Relaxed structures from a DFT study of the gas-phase reaction Hf(CH3O)(MeCp)2(CH3) + Si(O)(OSiH3)2 → Hf(OSi(OSiH3)2(cyclo[C(CH3)CHCHCHCH]))(CH3O)(MeCp)(CH3); second reactant: a molecular model of a silanone, surface modeled: silica

They can include metastable forms and fragments. Learned potentials proposed many of the starting structures.

A free molecule (14 C, 26 H, 1 Hf, 4 O and 3 Si atoms, singlet), relaxed in ωB97X-D3(BJ):
48
pbc="F F F"
Hf 1.443 0.28 -0.904
C 2.924 -1.334 -1.333
H 3.28 -1.859 -0.43
H 2.415 -2.084 -1.968
H 3.811 -0.985 -1.888
C -3.961 0.123 0.898
H -4.77 0.75 0.493
H -3.747 0.455 1.925
H -4.319 -0.917 0.948
C -2.709 0.229 0.018
Si -1.355 -0.884 0.72
O -0.004 -0.843 -0.141
O -1.093 -0.41 2.269
Si -1.086 -1.236 3.688
H -2.469 -1.605 4.084
H -0.263 -2.469 3.577
H -0.497 -0.348 4.721
O -1.911 -2.426 0.789
Si -1.331 -3.78 0.052
H -2.223 -4.905 0.429
H -1.344 -3.615 -1.424
H 0.052 -4.073 0.505
C -2.058 1.57 -0.097
H -1.859 2.22 0.757
C -1.74 1.805 -1.398
H -1.221 2.684 -1.787
C -2.215 0.689 -2.213
H -2.082 0.601 -3.293
C -2.822 -0.218 -1.406
H -3.276 -1.164 -1.708
C 2.648 -0.262 2.326
H 2.853 0.149 3.328
H 1.736 -0.874 2.395
H 3.481 -0.926 2.054
C 2.489 0.84 1.315
C 1.358 1.684 1.162
H 0.45 1.628 1.762
C 1.6 2.567 0.076
H 0.911 3.325 -0.298
C 2.886 2.278 -0.444
H 3.36 2.767 -1.295
C 3.43 1.21 0.316
H 4.4 0.74 0.16
C 0.963 1.751 -3.781
H 1.414 2.736 -3.555
H -0.095 1.915 -4.055
H 1.481 1.33 -4.66
O 1.065 0.889 -2.692

The reactants' complex (14 C, 26 H, 1 Hf, 4 O and 3 Si atoms, singlet), relaxed in ωB97X-D3(BJ):
48
pbc="F F F"
Hf -0.057 -0.928 0.857
C 0.366 -3.136 1.116
H 0.772 -3.427 2.1
H 1.089 -3.475 0.354
H -0.561 -3.719 0.969
C 2.691 -1.572 -1.252
H 1.889 -1.598 -2.005
H 2.89 -2.603 -0.927
H 3.605 -1.188 -1.733
C 2.295 -0.709 -0.089
C 1.696 0.573 -0.174
H 1.464 1.065 -1.118
C 1.464 1.061 1.141
H 1.012 2.015 1.415
C 1.934 0.076 2.046
H 1.912 0.147 3.133
C 2.441 -1.009 1.29
H 2.866 -1.927 1.692
C -3.208 0.605 0.126
H -2.995 1.682 0.104
H -4.287 0.47 0.305
H -2.974 0.186 -0.863
C -2.418 -0.06 1.219
C -2.418 -1.439 1.554
H -2.96 -2.224 1.026
C -1.608 -1.622 2.707
H -1.419 -2.569 3.21
C -1.077 -0.365 3.069
H -0.422 -0.166 3.916
C -1.563 0.6 2.139
H -1.362 1.671 2.131
C -1.427 -2.078 -1.673
H -1.247 -3.094 -1.278
H -1.225 -2.103 -2.76
H -2.501 -1.849 -1.539
O -0.608 -1.128 -1.047
O -0.974 3.436 0.48
Si -0.388 3.037 -0.857
O -1.057 2.061 -1.919
Si -0.863 1.128 -3.277
H -1.997 0.188 -3.353
H 0.442 0.434 -3.255
H -0.908 2.048 -4.442
O 1.01 3.564 -1.446
Si 2.38 4.327 -0.88
H 2.355 4.376 0.599
H 3.542 3.546 -1.36
H 2.406 5.694 -1.45
